Formula	Case	Theory	Remark	Result
OH-terminated amorphous SiO2 (4.1 OH nm⁻²)	band of the antisymmetric Si-O stretch of O bonded to two Si (one mode per cell) at the reacting site after the step O-H* + SiPh(OMe)3 → O-SiPh(OMe)2* + MeOH, 1.5 nm² supercell	rev-vdW-DF2	such values missed their lab check in r2SCAN+rVV10; one small patch, and a learned potential made the glass; the product may have lower forms	harmonic frequency 981 cm-1
otherwise H-covered Si(110)	band of the Si-Cl stretch of Cl bonded to Si (mixed with the motion of the slab's own bonds; one mode per cell) at the reacting site before the step Cl* + H* → HCl(g) (at two bonded surface atoms (Si-Cl and Si-H)), 1.3 nm² cell	PBEsol	-	harmonic frequency 500 cm-1
β-Si3N4(0001) surface terminated with 6.0 NH2 and 6.0 NH per nm²	band of the wag of NH2 bonded to two Si (one mode per cell) at the reacting site before the step N-MoCl4* + NH3 → N-MoCl3(NH2)* + HCl (earlier: MoCl5 binds at N-H and loses Cl as HCl; one surface proton had also moved), 1.5 nm² supercell	r²SCAN+rVV10	such values missed their lab check in r2SCAN+rVV10	harmonic frequency 1245 cm-1; harmonic band position after H → D exchange 956 cm-1